the short-circuited Mo(110)/Pca2_1-Hf$_{0.5}$Zr$_{0.5}$O$_2$(001)/Mo(110) heterostructure (8 cation planes thick, ordered alloy, bcc Mo strained to fit the film, abrupt single-domain model, polarization counted from cubic fluorite, with 1/6 O removed for each outermost cation at its top interface, polarized toward the top interface) was studied in TASK on r2SCAN+rVV10 geometries (remark: not checked against measurements), where its out-of-plane E-field in the film (negative if depolarizing) equals 0.2 MV/cm.